Computed values

Formula & Space group & Case & Theory & Surface energy [J/m2] \\
\hline
silicon oxide phosphate(2-1-16) & R-3 & terminated by O (out of 3 O), with 2 O, SiO, 2 O (out of 3 O) and O beneath & r²SCAN & 1.06 \\
strontium hexaboride(110) & Pm-3m & terminated by half a plane of SrB2, with 2 B beneath & r²SCAN & 2.37 \\
LaOs4B4(100) & P42/n & B-terminated, with B and Os beneath & r²SCAN & 2.42 \\
V2MoFe(110) & Fm-3m & V2MoFe-terminated, with V2MoFe beneath & r²SCAN & 2.69 \\
barium zinc fluoride(110) & Cmc21 & F-terminated, with Ba beneath & r²SCAN & 0.60 \\
ScZr2(001) & Cmcm & ScZr2-terminated, with ScZr2 beneath & r²SCAN & 1.63 \\
Ba2NiO4(110) & I4/mmm & terminated by half a plane of O, with Ba2NiO2 beneath & r²SCAN & 0.66 \\
Nb5Mn3(110) & P4/mmm & Nb5Mn3-terminated, with Nb5Mn3 beneath & r²SCAN & 2.65 \\
monoclinic NiCo2Se4(001) & - & terminated by half a plane of Se, with half a plane of Ni, half a plane of Se and Co beneath & r²SCAN & 0.64 \\
SrRhPt(001) & Imma & terminated by half a plane of Pt, with Sr beneath & r²SCAN & 1.41 \\
cotunnite-type lead bromide(100) & Pnma & Br-terminated, with Pb and Br beneath & r2SCAN+rVV10 & 0.33 \\
zinc tin antimonide(001) & I-42d & terminated by half a plane of Sb, with ZnSn beneath & r2SCAN+rVV10 & 0.71 \\
MgPt5As(101) & P4/mmm & terminated by half a plane of Pt, with Pt and Pt beneath & r²SCAN & 1.83 \\
InAsS3 & Pnma & (101) surface, ending in As over S and S & r2SCAN+rVV10 & 0.29 \\
Nb6SbTe(110) & Pm-3 & terminated by half a plane of SbTe, with 2 Nb beneath & r²SCAN & 1.91 \\
Sr3Mg2Cu2As4 & P-3m1 & (01-11) surface, ending in Sr (out of SrAs) over Cu, As (out of SrAs) and As & r²SCAN & 0.95 \\